Relaxed structures from a DFT study of Sn on In's site at the P core of the 90° Shockley partial in InP (F-43m)

They can include metastable forms and reference structures, such as a clean host or a free molecule. Learned potentials proposed many of the starting structures, and made any amorphous part.

The defect in the dipole's cell (In287P288Sn, charge +1), relaxed in r2SCAN:
576
Lattice="20.4103 -20.5032 0.021 22.9027 20.5032 -0.0398 0 0 16.707" pbc="T T T"
P 11.42 -10.665 0.022
P 21.134 -7.281 0.001
P 28.304 -7.265 0.001
In 8.948 -6.363 0.016
In 23.579 -6.401 -0.001
In 30.708 -6.431 0.023
P 30.781 -3.865 0.01
P 37.691 -3.932 -0.001
P 8.85 -3.809 0.014
P 23.689 -3.844 -0.005
In 3.963 -2.979 0.006
In 18.924 -2.984 -0.003
P 19.366 -0.455 -0.009
In 1.106 0.42 0.002
In 8.184 0.404 0.033
P 36.88 2.941 -0.007
P 22.073 2.989 -0.011
In 17.377 3.898 -0.006
In 24.489 3.867 -0.013
P 17.442 6.441 0.004
P 24.6 6.421 -0.006
P 31.885 6.363 0.039
In 19.833 7.281 -0.005
In 27.02 7.269 0
In 34.307 7.255 -0.007
P 12.646 9.788 -0.014
P 19.841 9.831 0.003
P 27.054 9.829 -0.006
In 15.042 10.623 0.032
In 22.237 10.693 -0.01
In 29.472 10.688 0.007
P 29.44 13.25 -0.015
P 22.182 13.251 -0.015
In 17.391 14.022 -0.004
In 24.587 14.105 -0.021
In 19.637 17.49 -0.032
P 3.531 -0.44 0.065
In 31.867 3.784 0.113
P 15.004 13.172 0.088
In 14.543 0.594 0.195
In 33.185 -3.088 0.288
P 33.932 -0.616 0.901
In 12.054 0.595 1.463
P 36.004 -0.629 1.741
P 12.751 -3.715 1.928
In 12.667 -6.291 2.03
P 30.053 -0.496 2.006
In 25.391 0.448 1.99
In 40.844 0.443 2.039
P 11.425 3.038 2.012
In 6.758 3.89 2.031
In 13.787 3.94 2.046
In 9.07 7.277 2.029
In 23.223 17.508 2.049
P 22.837 20.057 2.046
P 17.62 -17.508 2.09
In 20.032 -16.664 2.096
P 19.908 -14.102 2.1
P 27.086 -14.063 2.067
In 15.029 -13.267 2.101
In 22.312 -13.273 2.079
P 15.047 -10.685 2.086
P 22.279 -10.678 2.075
P 29.448 -10.683 2.078
In 31.861 -9.902 2.089
In 10.215 -9.758 2.115
In 17.46 -9.806 2.122
In 24.712 -9.805 2.076
P 31.844 -7.363 2.093
P 24.725 -7.259 2.094
P 10.23 -7.173 2.102
P 17.508 -7.249 2.099
In 19.927 -6.406 2.119
In 27.133 -6.415 2.086
P 20.104 -3.854 2.088
P 27.227 -3.86 2.077
P 5.221 -3.814 2.106
In 36.514 -3.143 2.102
In 22.526 -2.965 2.082
In 29.626 -3.036 2.094
In 7.644 -2.913 2.141
In 15.274 -2.922 2.059
P 15.906 -0.44 2.116
P 22.949 -0.429 2.056
In 4.782 0.427 2.131
In 18.279 0.425 2.106
P 4.392 2.977 2.072
P 18.508 2.98 2.082
P 25.711 2.994 2.062
In 35.544 3.722 2.08
In 28.164 3.828 2.072
In 20.9 3.854 2.082
P 35.51 6.321 2.068
P 21.006 6.41 2.085
P 28.245 6.395 2.081
P 13.841 6.474 2.081
In 30.677 7.243 2.132
In 16.246 7.26 2.093
In 23.405 7.281 2.084
P 16.244 9.806 2.115
P 23.437 9.84 2.082
P 30.708 9.824 2.096
In 18.635 10.659 2.093
In 25.847 10.699 2.081
P 18.584 13.212 2.094
P 25.811 13.261 2.072
In 20.97 14.083 2.076
In 28.227 14.129 2.077
P 20.836 16.64 2.057
In 34.226 -6.542 2.222
P 7.236 -0.375 2.252
P 33.035 2.887 2.25
P 34.165 -4.003 2.409
In 32.355 0.417 2.652
P 12.319 -0.418 3.855
In 28.833 0.432 4.038
In 37.081 0.424 3.992
In 11.641 -2.881 4.088
P 26.448 -0.435 4.13
P 39.56 -0.439 4.056
P 14.923 2.973 4.119
P 36.846 2.969 4.15
P 7.875 3.105 4.142
In 39.284 3.833 4.132
In 10.267 3.937 4.111
P 10.256 6.48 4.12
P 24.436 16.648 4.142
In 19.636 17.522 4.133
P 21.227 -17.52 4.183
In 23.625 -16.66 4.181
P 16.272 -14.108 4.182
P 23.502 -14.096 4.176
In 18.689 -13.257 4.188
In 25.904 -13.255 4.17
P 11.426 -10.677 4.192
P 18.673 -10.694 4.184
P 25.84 -10.7 4.17
In 28.247 -9.872 4.166
In 13.837 -9.763 4.171
In 21.067 -9.814 4.194
P 21.145 -7.266 4.182
P 28.248 -7.331 4.176
P 13.859 -7.181 4.15
In 30.663 -6.594 4.187
In 16.302 -6.356 4.192
In 23.551 -6.391 4.182
In 9.028 -6.233 4.194
P 30.64 -4.07 4.166
P 37.701 -3.906 4.204
P 16.432 -3.798 4.188
P 23.689 -3.841 4.169
P 9.065 -3.627 4.199
In 3.937 -2.991 4.185
In 18.899 -2.969 4.176
In 26.096 -2.979 4.164
P 3.536 -0.446 4.174
P 19.366 -0.44 4.231
In 1.132 0.429 4.151
In 14.715 0.402 4.194
In 21.794 0.437 4.176
P 22.089 2.987 4.164
P 29.359 2.951 4.183
In 17.312 3.829 4.162
In 24.506 3.859 4.154
P 17.409 6.387 4.18
P 24.618 6.421 4.164
P 31.881 6.355 4.243
In 19.803 7.248 4.172
In 34.31 7.24 4.163
In 12.655 7.286 4.169
In 27.036 7.284 4.166
P 12.639 9.826 4.175
P 19.827 9.804 4.177
P 27.082 9.852 4.164
In 15.05 10.61 4.212
In 22.222 10.676 4.171
In 29.502 10.736 4.175
P 22.173 13.234 4.163
P 29.509 13.317 4.159
In 17.393 14.04 4.188
In 24.575 14.093 4.157
In 31.851 3.776 4.333
P 15.025 13.15 4.264
In 8.36 0.586 4.38
In 32.927 -3.126 4.488
P 32.254 -0.636 5.128
In 10.845 0.589 5.652
P 30.176 -0.63 5.949
P 36.119 -0.504 6.137
In 40.815 0.428 6.147
In 29.586 -3.124 6.24
In 25.362 0.465 6.247
P 11.431 3.037 6.175
In 20.891 3.84 6.248
In 13.822 3.856 6.223
In 28.131 3.859 6.244
P 13.834 6.412 6.239
In 9.066 7.274 6.219
P 25.802 13.243 6.243
In 20.97 14.091 6.248
In 28.216 14.107 6.241
P 20.831 16.651 6.225
In 23.22 17.52 6.227
P 22.846 20.072 6.193
P 17.596 -17.521 6.262
In 20.014 -16.669 6.268
P 19.899 -14.108 6.273
P 27.078 -14.065 6.273
In 22.305 -13.255 6.27
In 15.066 -13.223 6.271
P 15.051 -10.656 6.256
P 22.277 -10.693 6.261
P 29.441 -10.681 6.258
In 31.849 -9.88 6.287
In 10.219 -9.763 6.28
In 17.471 -9.81 6.273
In 24.676 -9.824 6.261
P 17.529 -7.253 6.257
P 24.71 -7.273 6.266
P 31.843 -7.34 6.299
P 10.231 -7.177 6.278
In 19.948 -6.396 6.271
In 27.114 -6.445 6.266
In 12.668 -6.296 6.264
P 27.192 -3.894 6.262
P 5.201 -3.843 6.263
P 20.108 -3.846 6.255
P 12.742 -3.713 6.269
In 36.505 -3.053 6.276
In 22.529 -2.969 6.26
In 7.611 -2.919 6.265
In 15.246 -2.908 6.301
P 6.989 -0.43 6.314
P 22.957 -0.435 6.262
In 4.621 0.426 6.296
In 18.122 0.428 6.306
P 4.378 2.988 6.256
P 18.487 2.973 6.253
P 25.692 3.007 6.254
In 35.635 3.844 6.28
In 6.755 3.886 6.256
P 21.001 6.399 6.258
P 28.235 6.418 6.262
P 35.554 6.405 6.254
In 16.23 7.241 6.271
In 23.404 7.267 6.251
In 30.664 7.27 6.307
P 16.239 9.791 6.298
P 23.435 9.827 6.256
P 30.704 9.843 6.269
In 18.633 10.644 6.266
In 25.845 10.684 6.253
P 18.592 13.197 6.266
In 34.236 -6.533 6.368
P 15.661 -0.375 6.416
P 33.217 2.94 6.432
P 34.188 -3.989 6.486
In 33.842 0.464 6.823
P 10.572 -0.434 8.028
In 29.132 0.439 8.192
In 37.357 0.401 8.169
In 25.893 -13.202 8.346
P 25.868 -10.652 8.349
In 28.276 -9.82 8.346
P 13.893 -7.228 8.328
In 16.329 -6.39 8.35
P 16.485 -3.84 8.345
P 23.697 -3.834 8.349
In 18.928 -2.981 8.35
In 26.105 -2.954 8.343
In 11.269 -2.901 8.259
P 19.367 -0.452 8.345
P 39.742 -0.457 8.279
P 26.646 -0.429 8.26
In 21.769 0.445 8.329
P 36.874 2.934 8.346
P 7.93 2.983 8.322
P 22.074 2.991 8.342
P 29.392 2.979 8.311
P 15.003 3.104 8.334
In 39.287 3.849 8.324
In 10.292 3.892 8.274
In 17.379 3.895 8.348
In 24.49 3.869 8.34
P 10.251 6.441 8.301
P 24.601 6.423 8.347
In 12.654 7.246 8.325
In 19.833 7.28 8.349
In 34.304 7.254 8.347
P 12.641 9.788 8.339
P 27.056 9.829 8.348
In 22.237 10.693 8.344
P 29.44 13.25 8.339
P 22.183 13.25 8.338
In 17.39 14.021 8.349
In 24.587 14.105 8.332
P 24.454 16.662 8.314
In 19.636 17.489 8.322
P 21.215 -17.523 8.357
In 23.611 -16.66 8.361
P 16.276 -14.094 8.361
P 23.508 -14.097 8.357
In 18.693 -13.242 8.36
P 11.417 -10.666 8.376
P 18.675 -10.679 8.357
In 13.839 -9.796 8.352
In 21.086 -9.821 8.355
P 21.141 -7.263 8.355
P 28.303 -7.265 8.354
In 8.949 -6.363 8.369
In 23.548 -6.391 8.353
In 30.705 -6.432 8.376
P 30.781 -3.866 8.363
P 37.69 -3.933 8.353
P 8.851 -3.809 8.368
In 3.963 -2.977 8.359
P 3.531 -0.437 8.419
In 1.105 0.423 8.355
In 8.183 0.407 8.387
P 17.443 6.439 8.357
P 31.883 6.362 8.392
In 27.021 7.269 8.353
P 19.842 9.831 8.357
In 15.038 10.621 8.385
In 29.475 10.688 8.361
P 15.004 13.171 8.441
In 14.545 0.593 8.548
In 31.867 3.784 8.466
In 33.185 -3.089 8.641
P 33.931 -0.617 9.256
In 12.055 0.595 9.815
P 36.003 -0.631 10.096
P 12.754 -3.716 10.281
In 25.391 0.451 10.343
P 17.62 -17.51 10.441
In 20.03 -16.655 10.446
P 19.91 -14.098 10.443
P 27.078 -14.059 10.419
In 15.025 -13.267 10.449
In 22.313 -13.244 10.442
P 15.035 -10.687 10.446
P 22.286 -10.685 10.447
P 29.44 -10.681 10.432
In 31.854 -9.902 10.442
In 17.455 -9.82 10.439
In 24.685 -9.816 10.439
P 31.843 -7.364 10.446
P 24.724 -7.264 10.436
In 19.938 -6.397 10.436
In 27.125 -6.417 10.436
In 12.669 -6.293 10.381
P 27.229 -3.861 10.428
P 20.101 -3.842 10.449
In 22.524 -2.961 10.43
In 29.626 -3.037 10.448
In 15.278 -2.923 10.411
P 30.052 -0.496 10.36
P 22.95 -0.424 10.411
In 40.844 0.443 10.392
P 4.387 2.983 10.425
P 11.425 3.038 10.364
P 18.51 2.978 10.437
P 25.711 2.996 10.416
In 35.542 3.72 10.433
In 28.165 3.829 10.426
In 6.754 3.895 10.384
In 13.788 3.94 10.398
In 20.9 3.854 10.437
P 35.506 6.318 10.422
P 21.007 6.41 10.439
P 28.245 6.395 10.435
P 13.84 6.474 10.433
In 9.064 7.279 10.382
In 16.246 7.259 10.445
In 23.406 7.281 10.438
P 23.438 9.84 10.436
In 18.634 10.659 10.446
In 25.848 10.7 10.435
P 18.584 13.212 10.448
P 25.811 13.261 10.425
In 20.969 14.083 10.429
In 28.227 14.129 10.43
P 20.835 16.64 10.411
In 23.223 17.508 10.402
P 22.837 20.056 10.399
In 10.217 -9.759 10.47
P 17.517 -7.256 10.451
P 10.231 -7.173 10.456
P 5.221 -3.814 10.459
In 36.513 -3.145 10.456
In 7.644 -2.912 10.493
P 15.908 -0.44 10.47
In 4.78 0.432 10.485
In 18.281 0.422 10.462
In 30.677 7.244 10.486
P 16.244 9.805 10.468
P 30.709 9.824 10.45
In 34.225 -6.544 10.576
P 7.234 -0.373 10.605
P 33.033 2.885 10.604
P 34.164 -4.004 10.763
In 32.354 0.417 11.005
P 12.319 -0.418 12.207
In 37.081 0.425 12.345
In 11.641 -2.88 12.44
P 39.56 -0.439 12.409
In 28.833 0.432 12.391
P 21.226 -17.52 12.532
In 23.625 -16.66 12.539
P 16.272 -14.108 12.531
P 23.502 -14.095 12.535
In 18.689 -13.257 12.522
In 25.904 -13.255 12.527
P 18.673 -10.694 12.523
P 25.841 -10.7 12.531
In 28.247 -9.872 12.525
In 13.837 -9.763 12.526
In 21.067 -9.814 12.51
P 21.146 -7.266 12.519
P 28.248 -7.331 12.526
P 13.859 -7.181 12.505
In 30.663 -6.593 12.54
In 16.302 -6.356 12.527
In 23.551 -6.391 12.514
In 9.028 -6.232 12.546
P 30.64 -4.07 12.52
P 16.432 -3.798 12.544
P 23.689 -3.841 12.517
In 3.937 -2.991 12.537
In 18.899 -2.968 12.533
In 26.096 -2.979 12.513
P 3.535 -0.447 12.527
P 26.448 -0.435 12.483
In 1.132 0.429 12.503
In 14.715 0.402 12.546
In 21.794 0.438 12.53
P 14.923 2.973 12.472
P 22.089 2.987 12.519
P 29.359 2.951 12.537
P 36.846 2.969 12.502
P 7.876 3.105 12.493
In 17.312 3.829 12.516
In 39.284 3.833 12.481
In 10.268 3.937 12.463
In 24.506 3.859 12.508
P 17.409 6.387 12.533
P 24.618 6.421 12.518
P 10.257 6.48 12.47
In 19.803 7.248 12.526
In 34.31 7.24 12.517
In 12.655 7.286 12.521
In 27.036 7.284 12.52
P 12.639 9.826 12.526
P 19.827 9.804 12.53
P 27.082 9.852 12.518
In 22.222 10.676 12.524
In 29.502 10.736 12.529
P 22.173 13.234 12.517
P 29.509 13.317 12.512
In 17.393 14.04 12.542
In 24.575 14.093 12.511
P 24.436 16.649 12.495
In 19.636 17.523 12.487
P 11.426 -10.677 12.551
P 37.701 -3.906 12.558
P 9.065 -3.627 12.551
P 19.366 -0.44 12.592
P 31.881 6.355 12.598
In 15.05 10.61 12.564
P 15.025 13.15 12.618
In 8.36 0.586 12.732
In 31.851 3.776 12.686
In 32.928 -3.126 12.842
P 32.254 -0.636 13.482
In 10.845 0.588 14.004
P 30.175 -0.63 14.303
P 36.121 -0.502 14.491
In 40.815 0.428 14.5
P 11.431 3.037 14.527
P 22.846 20.072 14.546
P 17.596 -17.519 14.614
In 20.016 -16.678 14.618
P 19.897 -14.112 14.615
P 27.085 -14.069 14.625
In 22.304 -13.283 14.633
In 15.072 -13.223 14.618
P 15.063 -10.655 14.616
P 22.27 -10.686 14.633
P 29.449 -10.683 14.612
In 31.856 -9.88 14.641
In 10.217 -9.762 14.635
In 17.477 -9.796 14.589
In 24.702 -9.813 14.623
P 24.711 -7.269 14.608
P 10.23 -7.176 14.632
P 17.521 -7.247 14.61
In 19.936 -6.405 14.586
In 27.122 -6.444 14.616
In 12.666 -6.293 14.615
P 20.111 -3.858 14.616
P 27.19 -3.893 14.614
P 5.2 -3.844 14.616
P 12.74 -3.712 14.622
In 29.586 -3.124 14.593
In 36.506 -3.051 14.63
In 22.532 -2.974 14.608
In 7.611 -2.92 14.617
P 22.956 -0.439 14.617
In 4.622 0.421 14.649
In 25.362 0.463 14.6
P 4.382 2.982 14.609
P 18.485 2.974 14.609
P 25.692 3.005 14.608
In 20.89 3.84 14.602
In 35.637 3.846 14.632
In 6.759 3.881 14.61
In 13.822 3.856 14.575
In 28.131 3.859 14.598
P 13.835 6.413 14.591
P 21.001 6.4 14.612
P 28.235 6.418 14.616
P 35.559 6.407 14.609
In 16.231 7.242 14.623
In 9.072 7.272 14.573
In 23.403 7.267 14.605
P 23.434 9.827 14.609
P 30.703 9.843 14.624
In 18.634 10.645 14.619
In 25.844 10.684 14.606
P 18.592 13.197 14.62
P 25.802 13.243 14.597
In 20.971 14.091 14.602
In 28.216 14.106 14.594
P 20.832 16.652 14.579
In 23.22 17.52 14.58
P 31.844 -7.339 14.653
In 34.237 -6.532 14.721
In 15.243 -2.907 14.652
P 6.991 -0.432 14.667
In 18.12 0.431 14.661
In 30.664 7.27 14.661
P 16.24 9.792 14.65
P 34.189 -3.988 14.839
P 15.659 -0.374 14.77
P 33.22 2.942 14.785
In 33.843 0.465 15.176
P 10.574 -0.433 16.381
In 29.131 0.437 16.545
In 37.359 0.405 16.523
In 11.267 -2.9 16.613
P 39.743 -0.455 16.633
P 26.643 -0.434 16.614
In 10.295 3.891 16.628
P 21.216 -17.524 16.71
In 23.617 -16.674 16.715
P 16.285 -14.08 16.715
P 23.52 -14.106 16.71
In 18.714 -13.269 16.714
In 25.908 -13.212 16.699
P 18.694 -10.671 16.711
P 25.882 -10.659 16.702
In 13.841 -9.792 16.706
Sn 21.093 -9.824 16.709
In 28.292 -9.818 16.699
P 13.89 -7.225 16.681
In 16.321 -6.383 16.703
P 16.481 -3.837 16.698
In 26.103 -2.96 16.696
In 21.768 0.442 16.683
P 7.933 2.981 16.676
P 29.393 2.978 16.665
P 15.002 3.105 16.688
In 39.294 3.854 16.678
P 10.255 6.439 16.654
In 12.658 7.246 16.679
P 24.453 16.662 16.668
